DFT results

LaAgSb2 (space group P4/nmm, No. 129), neutral V_Sb center (8-fold site), 32-atom cell, from the pure elements by rev-vdW-DF2 (remark: doubtful: it includes the strain energy of another functional's geometry) => formation energy 1.21 eV
Cd5HgTe6 (space group P1, No. 1), Bi_Cd center (site 4 of 5), 1 in 10 by PBEsol (remark: doubtful) => substitution energy 1.80 eV